Calculated properties

* monoclinic NiOsTe4 in #14: r2SCAN largest atomic moment 0.98 μB, magnetisation 0.00 T, size of the spin polarisation at Fermi level 0.00 %, lead of parallel spins over the best other order -67.7 meV per magnetic atom
* monoclinic CrWO4 in #12: r2SCAN largest atomic moment 2.34 μB, magnetisation 0.00 T, lead of parallel spins over the best other order -37.8 meV per magnetic atom